DFT results

NaLaSe2 (space group R-3m) by r2SCAN+rVV10 -> formation energy per atom -2.0 eV/atom
WIrBiO₆ (space group Pna2₁) by r2SCAN -> mean atomic volume 13 Å^3/atom
1.1 µm Al₃InP₄ film with a doping density of 1 × 10^15 cm^-3 by band-to-band tunnelling in the simulated diode, from HSE06-matched PBE bands (remark: an upper limit) -> log10 of the tunneling current density at breakdown -20 A/cm²
antiperovskite InSc₃B (space group Pm3̄m), (110) surface by r2SCAN+rVV10 -> work function φ 3.0 eV